Computed values

ScTeSe (C2/m, No. 12) | r2SCAN | net magnetic moment 0.0 μB/atom
InAlO₃ (Pna2₁, No. 33) | r2SCAN | net magnetic moment 0.0 μB/atom
Tl₄PbTe₃ (I4/mcm, No. 140) | r2SCAN+rVV10 | net magnetic moment 0.0 μB/atom
La₅Bi₃O₈Se₄ (Amm2, No. 38) | HSE06 | net magnetic moment 0.0 μB/atom
Al₂₀Si₄P₁₅ (I4̄m2, No. 119) | r2SCAN | net magnetic moment 0.0 μB/atom
ordered CdSe₀.₅S₀.₅ (P3m1, No. 156) | r2SCAN | net magnetic moment 0.0 μB/atom
AlH2SI3 (P21) | r2SCAN+rVV10 | net magnetic moment 0.0 μB/atom
Ti₄TaS₅ (P6̄m2, No. 187) | PBEsol | net magnetic moment 0.0 μB/atom
ScMg₄Al₃B₁₆ (P6/mmm, No. 191) | r2SCAN | net magnetic moment 0.0 μB/atom
Ta₃Be₂GaC (P3m1, No. 156) | r2SCAN | net magnetic moment 0.0 μB/atom
ordered Mg₀.₂Zn₀.₈S (I4̄, No. 82) | r2SCAN+rVV10 | net magnetic moment 0.0 μB/atom
Bi₂PdO₄ (P4/ncc, No. 130) | PBEsol | net magnetic moment 0.0 μB/atom
AgRh₂Ir₃Sb₄Te₈ (P3̄, No. 147) | r2SCAN+rVV10 | net magnetic moment 0.0 μB/atom
LiTaO3 (R-3c) | r2SCANh | net magnetic moment 0.0 μB/atom
KTlTe (Pnma, No. 62) | r2SCAN+rVV10 | net magnetic moment 0.0 μB/atom
RbCeCuSe3 (Cmcm) | r2SCAN+rVV10 | net magnetic moment 0.0 μB/atom
Sc3BeB5 (R32) | r2SCAN+rVV10 | net magnetic moment 0.0 μB/atom
LaAgSe2 (P-421m) | r2SCAN+rVV10 | net magnetic moment 0.0 μB/atom
Li₅Sc₂TaSb₁₆O₃₂ (C222, No. 21) | r2SCAN+rVV10 | net magnetic moment 0.0 μB/atom
Na₂PtO₂ (Immm, No. 71) | r2SCAN | net magnetic moment 0.0 μB/atom
Sc₂PdSi₃ (P6₃/mmc, No. 194) | r2SCAN | net magnetic moment 0.0 μB/atom
GdAu₃O₆ (Pmmn, No. 59) | HSE06 (remark: the magnetic order is undecided) | net magnetic moment 0.7 μB/atom
TlF (Cmcm, No. 63) | rev-vdW-DF2 | net magnetic moment 0.0 μB/atom
CPN₃ (I2₁2₁2₁, No. 24) | HSE06 | net magnetic moment 0.0 μB/atom